{"compound": "hydrogen interstitial close to the amorphous HfO2/amorphous InGaZnO4 interface", "system": "within amorphous InGaZnO4, 1.9 Å off interface 1, attached to 1 O in charge state q = +1, to 1 O in charge state q = -1", "method": "hybrid DFT (HSE06)", "remark": "one site in one model; one charge is only metastable; the glass itself may hold the carrier; the H stays a proton, with its electrons on the stack's own atoms; a charge may be bound only by the small cell; this method missed its lab check; includes rebonding", "Franck–Condon (vertical) transition level from charge -1 to 0, above Ev of a-InGaZnO4 [eV]": 1.76, "relaxation energy after the vertical transition from charge -1 to 0 [eV]": 1.27, "configuration-coordinate difference ΔQ between the 0 and -1 charge states [amu^½ Å]": 7.9}